First-principles data

Formula & Symmetry & Case & Functional & Remark & Result \\
\hline
h-WO3 & P6/mmm & substitutional Si on the O site (site 1 of 2), 11.1% Si & PBEsol & doubtful: the moment doesn't fit the electron count, so bands are partly filled on this k-mesh & net spin magnetic moment per cell 0.636 μ_B; maximum local spin moment 0.187 μ_B \\
Au5Rb7O2 & Immm & substitutional N on the O site, 1 in 4 & r2SCAN & - & net spin magnetic moment per cell 1 μ_B; maximum local spin moment 0.636 μ_B \\
Al6P2As3Sb & P3m1 & neutral Al monovacancy (site 5 of 6), 48-atom cell & AM05 & doubtful: the moment doesn't fit the electron count, so bands are partly filled on this k-mesh & net spin magnetic moment per cell 0.785 μ_B; maximum local spin moment 0.226 μ_B \\
Bi2Al4O9 & Pbam & Hg substituting for Al (6-fold site), 1 in 8 & r2SCAN & doubtful & net spin magnetic moment per cell 0.500 μ_B; maximum local spin moment 0.130 μ_B \\
scheelite-type MoCaO4 & I41/a & substitutional N on the O site, 12.5% N & mBJ & - & net spin magnetic moment per cell 1 μ_B; maximum local spin moment 0.578 μ_B \\
RhIr2Cr & I-4m2 & neutral Ir monovacancy (site 1 of 2), 32-atom cell & HSE06 & doubtful & net spin magnetic moment per cell 20.86 μ_B \\
HfBa2O4 & I4/mmm & substitutional vanadium on the Hf site, 1 in 5 & r2SCAN & doubtful & net spin magnetic moment per cell 1 μ_B \\
ordered Cd0.2Zn0.8O & I-4m2 & substitutional Cu on the Zn site (site 1 of 2), 1 in 20 & r²SCAN+rVV10 & - & net spin magnetic moment per cell 1 μ_B; maximum local spin moment 0.659 μ_B \\